Calculated properties

- Ni₅Pd₄Co₇ in Pmm2, #25, Ir_Co center (site 5 of 7), 7.14% Ir-doped: PBEsol density of states within about 0.4 eV of the Fermi level 1.180 states/eV per atom, spin polarisation near the Fermi level -63.39 %, net spin moment of the cell 33.09 μB, largest spin moment on one atom 1.869 μB
- BiSnSbTe₄, Sn_Sb⁰ center in a sheet, 28-atom supercell, referenced to the pure elements: r2SCAN+D3(BJ)-ATM (remark: doubtful: it includes the strain energy of another functional's geometry) formation energy -0.05 eV
- (1 0 0) Bi₂Ti surface in Fddd, #70, d_slab = 5.7 Å: PET-MAD-S 1.6 (machine-learned potential) surface energy 0.62 J/m²
- La₂SbSe in P4/mmm, #123, v_La⁰ center (next to 4 Sb and 2 Se), 32-atom supercell, referenced to the pure elements: HSE06 (remark: doubtful: it includes the strain energy of another functional's geometry) formation energy 3.40 eV
- (0 1 0) imiterite HgAg₂S₂ surface, d_slab = 7.9 Å: HSE12s ionization energy 5.94 eV
- (0 0 1) SnF₃ surface in Fm-3m, #225, d_slab = 4.3 Å: HSE06 mean distance to the nearest neighbour 2.026 Å, distance between the film's outermost nuclei 3.797 Å, shortest distance between two atoms 1.899 Å
- AlGa₄ScN₆ in P3m1, #156: SCAN+rVV10 theoretical widest gap near the Fermi level 2.699 eV, theoretical gap between filled and empty levels 2.699 eV
- NbTaY₂Si₂ in P-4m2, #115, v_Y⁰ center, 24-atom simulation cell: r2SCAN mean outward shift of the defect site's first shell of neighbours -0.001 Å, largest shift of a host atom 0.050 Å
- (1 1 0) Zn₄Ag₃Pt surface in P4/mmm, #123, d_slab = 4.1 Å: HSE06 (remark: doubtful) density of states within about 0.2 eV of the Fermi level 0.322 states/eV per atom
- In7GaSe7S in Pm, neutral In vacancy (site 2 of 7), 32-atom cell, from the pure elements: rVV10 formation energy 2.38 eV
- Ga₃In₃As₄Sb₂ in Pm, #6, Te_As center (site 4 of 4), 1/8 substitution: r2SCAN lattice constant a 7.494 Å, lattice constant b 4.331 Å, lattice constant c 10.57 Å, mean distance from the doped site to its 4 nearest neighbours 2.808 Å, change in volume per atom 3.336 %
- AlK₃O₃ in C2/m, #12, Cd_Al center, 1/4 substitution: r2SCAN+rVV10 substitution energy 7.21 eV